Simulation summary

| Compound | Symmetry | Case | Theory | Remark | CBM depth below vacuum [eV] |
|---|---|---|---|---|---|
| Mo3SSe5 | Cm | nanosheet, 1 layer | HSE06@PBE | doubtful | 3.3 |